{"compound": "A15 Mo3Sn", "space_group": "Pm-3n, cubic", "system": "(211) surface", "method": "DFT (r2SCAN)", "surface energy γ [J/m^2]": 2.32}